DFT results

## silicon (Si) [Fd-3m, no. 227], Se substituting for Si at the 90° Shockley partial, Burgers vector 1/6⟨112⟩, line along ⟨110⟩, glide plane (111), core structure: glide set, with the single-period reconstruction, one defect per 15.4 Å of line
dielectric-dependent r²SCAN hybrid on r²SCAN geometries results
remark: the same calculation in r2SCAN missed its lab check; the clean core has a lower form, which was corrected for
binding energy to the dislocation (positive if they attract, Fermi level at mid-gap, charge 0 at the core and +1 in the bulk): 1.28 eV